compound  system  functional  remark  result
CoCp2 adsorbed on Si(100)-(2×1), with one F on each dimer atom  associative (non-dissociative) adsorption at 0.85 nm⁻²  r²SCAN+rVV10  not checked against measurements; the gap nearly closes, so it's sensitive to the cell and method  E_slab+ads − E_slab − E_ads,free -1.12 eV
SiH2I2 adsorbed on Si-terminated TaSi2(10-12) precovered with 6.5 I per nm²  1.53 nm² cell  r²SCAN+rVV10//rev-vdW-DF2  the same calculation in rev-vdW-DF2 missed its lab check on clean surfaces; the surface itself rearranges; an adsorbed state may be short-lived; it may split as it lands; the search may have missed a lower arrangement of the layer  chemisorption or physisorption energy (negative if bound) -0.56 eV